Calculated properties

- V2FeC2 in Cmcm: r²SCAN V/N 9.3 Å3/atom
- GdNi3Sn2 in #191: r²SCAN B_0 117 GPa
- CsFeCrO4 in Pna21: r²SCAN+U mass density 3.95 g/cm3, energy above the convex hull of competing phases 105 meV/atom
- Na2NbF7 in #5: PBE V/N 18.1 Å3/atom